DFT results

Q: What does HSE06 give for a C vacancy near the interface of nitrided SiO2 on the polar faces of 4H-SiC (6.4 Å into the 4H-SiC from interface 1, the Si face, (0001), of 4H-SiC against nitrided SiO2, at a site bonded to 4 Si) (remark: one site in one model; this method missed its lab check)?
A: The ε(-1/-2) − E_VBM, 4H-SiC is 2.86 eV, the -1/-2 defect level measured down from the conduction-band bottom of 4H-SiC is 0.28 eV, the thermodynamic transition level ε(-1/-2) relative to the valence band maximum of amorphous SiO2 is 5.34 eV and the EC − Et (-1/-2, a-SiO2) is 2.13 eV.